First-principles data

| crystal | symmetry | case | functional | remark | result |
|---|---|---|---|---|---|
| surface reaction CH2NH_ads → CH2_ads + NH_ads over Ru(10-15) | - | - | harmonic transition-state theory on RPBE//rev-vdW-DF2 | - | log₁₀ of the forward rate constant kf (s⁻¹) at 200 °C -1.2; log₁₀ of the forward rate constant kf (s⁻¹) at 300 °C 1.3; log₁₀ of the forward rate constant kf (s⁻¹) at 400 °C 3.1; log10 of the site-normalized backward rate constant in s⁻¹ at unit coverages, 300 °C -1.5; log10 of the fraction of gas-phase collisions with the surface that lead to reaction at 300 °C -2.3 |
| Rh(C2H4)2Cp adsorbed on Rh(111) | - | - | optB88-vdW//rev-vdW-DF2 | the same calculation in rev-vdW-DF2 missed its lab check on binding energies | free energy of adsorption with harmonic vibrational contributions at 200 °C and 10 Pa -0.07 eV; free energy of adsorption with harmonic vibrational contributions at 300 °C and 10 Pa 0.20 eV; free energy of adsorption with harmonic vibrational contributions at 400 °C and 10 Pa 0.47 eV |
| surface reaction CH4(a) → CH3(a) + H(a) on the Si termination of TiSi(210) (unit cell axes b < c < a) | - | - | optB88-vdW//rev-vdW-DF2 | the same calculation in rev-vdW-DF2 missed its lab check | activation energy from the adsorbed reactant 1.18 eV; saddle-point energy with respect to the gaseous reactant 0.91 eV |
| Al3 N4 Y1 | Cm | sodium incorporated on the yttrium sublattice, alloy with an ordered atomic arrangement | DFT-HSE06 | this charge state isn't settled | nearest-neighbour distance dNN of Na (neighbour: N), charge +3 2.14 Å; sodium displacement from the lattice site in the +3 charge state 0.46 Å; nearest-neighbour distance dNN of Na (neighbour: N), charge +2 2.08 Å; sodium displacement from the lattice site in the +2 charge state 0.53 Å; nearest-neighbour distance dNN of Na (neighbour: N), charge +1 2.09 Å; sodium displacement from the lattice site in the +1 charge state 0.52 Å |
| V_O in an Mo(110)/a-Al2O3/Mo(110) stack with 6.2 extra O atoms per nm² | - | interface 1, 1.2 Å from the electrode's outermost plane, site bonded to 1 Al and 3 Mo, 8.9×10¹³ /cm² | DFT-HSE06 | one site in one model; not checked against measurements | formation energy with the electron reservoir at the electrode Fermi level and O2 molecules as the atomic reservoir 3.67 eV; O scavenging energy, site to electrode interstitial (negative if favorable) 2.98 eV; energy change on moving this site's O atom to the closer interface (negative if energetically favorable) -0.81 eV |
| iodine atom replacing selenium in a free-standing InSe monolayer | - | - | DFT-HSE06 | such sites, shapes and spins missed their lab check | total magnetic moment (spin only) in charge state +1 0.0 μB; d_min(I–In) in charge state +1 2.99 Å; q_Bader(I), charge state +1 -0.43 e; total magnetic moment (spin only) in charge state -1 0.0 μB; d_min(I–In) in charge state -1 2.82 Å; q_Bader(I), charge state -1 -0.51 e |
| amorphous In-Ga oxide (In:Ga = 1:2) | - | Ga atom (bonded to 5 O; 3.70 Å from the defect) at an O vacancy holding one H (charge +1; as H on metal; the missing O was bonded to 2 In and 1 Ga; nearest metals Ga at 1.9 Å, In at 2.2 Å, In at 2.4 Å, Ga at 3.0 Å and Ga at 3.4 Å) | HSE06 on r2SCAN geometries | such values missed their lab check; a learned potential made the glass | ⁷¹Ga C_Q 26.5 MHz |
| single layer of SnS-type SnSe | - | at +4% strain along the armchair axis with the other axis held, uniform polarization reversal at fixed lattice | DFT-r2SCAN | not checked against measurements | E_barrier (polarization switching) 196.51 meV per 4-atom cell |
| reaction LaCl2I(g) + e⁻ → LaClI⁺(g) + Cl(g) + 2e⁻ | - | - | r2SCAN-D4//ωB97X-D3(BJ) | not checked against measurements | 0 K thermochemical limit for the reaction 11.20 eV |
| monoclinic ZrO2 | P21/c | hydrogen–vacancy defect pair (H_{i}–V_{O}), charge -2, spin 1/2, on the O site with 4 Zr at a mean 2.21 Å, about C1 symmetry, nucleus: Zr with 6 O at 2.11 to 2.29 Å, with the most spin | DD-PBE0 on HSE06 geometries | not checked against measurements | CQ(⁹¹Zr) -29.1 MHz |
| Si | - | substitutional tellurium, charge state +2 | DFT-HSE06 | - | Te–Si interatomic distance (4 closest Si neighbours) 2.60 Å; longitudinal force constant ΦL(Te–Si) for the 4 Si atoms nearest to Te 5.0 eV/Å² |
| amorphous Si3N4 with 4.3 NH2 and 4.3 NH per nm² | - | reaction MoOF4 → MoOF3* + F* (opening one of the surface's Si-N bonds), 1.16 nm² cell | r2SCAN+rVV10 | its edge-sharing tetrahedra may be unusually reactive; one patch of a glass that a learned potential made; the slab has a lower form | product-state length of the newly formed Mo–N bond 1.90 Å; product-state length of the newly formed F–Si bond 1.63 Å |
| adlayer of atomic Ni on Ni-terminated δ-Ni2Si(100) (axes b < a < c) | - | periodic surface cell of 1.05 square nanometres | rev-vdW-DF2 | not checked against measurements; lies above a mixture of thinner and denser layers in rev-vdW-DF2 | mean energy of formation per adsorbate from Ni(s) at 7.6 per nm² 0.23 eV; mean energy of formation per adsorbate from Ni(s) at 11.5 per nm² 0.28 eV; mean energy of formation per adsorbate from Ni(s) at 13.4 per nm² 0.26 eV; mean energy of formation per adsorbate from Ni(s) at 17.2 per nm² 0.21 eV |
| cleavage of iodine from surface-bound SiH3I, with SiH3 and I both staying adsorbed, on tetragonal WSi2(112) terminated by silicon | - | - | harmonic transition-state theory on RPBE//rev-vdW-DF2 | - | log10 of the site-normalized backward rate constant in s⁻¹ at unit coverages, 300 °C -2.1; log10 of the fraction of gas-phase collisions with the surface that lead to reaction at 300 °C -6.9 |
| Al1 C1 Ti2 | P63/mmc | B trapped at a vacancy of Al, 4 Al and 4 Ti around the boron atom | DFT-r2SCAN | - | q_Bader(B) -1.70 e; B Bader volume 21.6 Å3 |
| 4H-SiC | P63mc | Pd on C's site, 4H polytype, hexagonal (h) C site, charge +2, no free-carrier scattering, 1e20 defects/cm³, averaged over directions | HSE06 (partly with r2SCAN force constants) + T-matrix and Boltzmann transport | the same calculation in r2SCAN missed its lab check on dopants that give free carriers; from a small supercell, whose images affect the defect strongly | κ_lat at 300 K with the defects modeled as pure mass disorder 173 W/(m K) |
| gas-phase reaction La(tBu)3 → LaH(tBu)2 + Me2C=CH2 | - | - | ωB97M-V//PBE0-D3(BJ) | not checked against measurements; the saddle lies below the separated products | one-step enthalpy of the transition state relative to the reactants at 298 K 48.5 kJ mol⁻¹; one-step Gibbs energy of the transition state relative to the reactants at 298 K and 1 bar 52 kJ mol⁻¹; one-step Gibbs energy of the transition state relative to the reactants at 500 K and 1 bar 53 kJ mol⁻¹; one-step Gibbs energy of the transition state relative to the reactants at 700 K and 1 bar 55 kJ mol⁻¹ |
| InGaZnO4 | P2/m | N on O's site next to a vacancy of O, with its cations ordered, on the O site with 2 Ga + 2 Zn neighbours at a mean 1.99 Å and the O site with 2 Ga + 2 Zn neighbours at a mean 1.99 Å, net spin 1 μB at charge +2 and 0 μB at charge +1, in a metastable form at charge +2 | HSE06 + one-dimensional multiphonon theory | the pair isn't bound at some charges; other routes probably dominate; depends on where the coupling is taken; such values missed their lab check badly, and real capture can be far faster | direct multiphonon electron capture cross-section at 300 K, charge state +2 3.5e-22 cm²; direct multiphonon electron capture cross-section at 150 K, charge state +2 2.5e-23 cm²; direct multiphonon electron capture cross-section at 450 K, charge state +2 3.3e-21 cm²; direct multiphonon rate coefficient for electron capture at T = 300 K into the defect with initial charge q = +2 8.3e-15 cm³/s; local Arrhenius activation energy of the electron-capture cross-section σn at about 300 K, trap charge +2 before capture 0.13 eV |
| amorphous In-Zn oxide (In:Zn = 5:1) | - | In atom (bonded to 6 O; to 5 O without the defect; 3.80 Å from the defect) at an O vacancy holding two H (charge 0; as two H on metals; the missing O was bonded to 3 In; nearest metals In at 2.0 Å, In at 2.1 Å, In at 2.3 Å, In at 2.8 Å and In at 3.3 Å) | LAK on r2SCAN geometries | such values missed their lab check, which had only other elements; a learned potential made the glass | ¹¹⁵In quadrupolar coupling constant C_Q 252 MHz |
| monoclinic HfO2 | - | boron interstitial, charge +2, spin 1/2, about C1 symmetry, nucleus: O with 1 B at 1.48 Å and 3 Hf at 2.20 to 2.26 Å, 1.48 Å from the atom with the most spin | PBEsol on HSE06 geometries | this charge is never the stable one | ¹⁷O hyperfine coupling (Axx + Ayy + Azz)/3 -13.0 MHz; anisotropic part b of the ¹⁷O hyperfine interaction (A∥ = a_iso + 2b) -5.48 MHz; CQ(¹⁷O) -2.93 MHz; site spin magnetisation (Voronoi-cell integration) 0.038 electrons |
| Al1 N1 | - | vacancy–carbon defect pair (V_{Al}–C_{N}), net charge -1, electron spin 1/2, roughly Cs local symmetry | DFT-HSE06 | this charge is never the stable one | spin population summed over all Al atoms 0.00 electrons; spin population summed over all C atoms -0.03 electrons; spin population summed over all N atoms 1.03 electrons |
| gaseous TeHPh | - | name: hydrido(phenyl)tellurium | ωB97X-D3(BJ) | - | center-to-ligand Te-H separation 1.655 Å; center-to-ligand Te-C separation 2.103 Å; bond angle ∠(C–Te–H) 94 deg |
| zinc blende Al0.75Sc0.25N doped with 50% Ga on the cation sites | - | relaxed lattice parameters and positions (zero stress), one Ga24Sc12Al12N48 SQS, no configurational averaging | DFT-r2SCAN | - | lattice parameter a 4.560 Å |
| amorphous In-Zn oxide (In:Zn = 1:1) | - | O atom (bonded to 2 In and 1 Zn; to 3 In and 1 Zn without the defect; 3.03 Å from the defect) at an O vacancy holding one H (charge -1; as H on metal; the missing O was bonded to 2 In and 1 Zn; nearest metals In at 1.6 Å, In at 1.8 Å, Zn at 2.3 Å, In at 3.2 Å and In at 3.3 Å) | HSE06 on r2SCAN geometries | such values missed their lab check; a learned potential made the glass; the structure isn't a minimum in HSE06; it may ionize in a larger cell; metals trap two of the electrons, and in HSE06 such forms are almost never as stable as charge +1 | ¹⁷O quadrupolar coupling constant C_Q 3.48 MHz |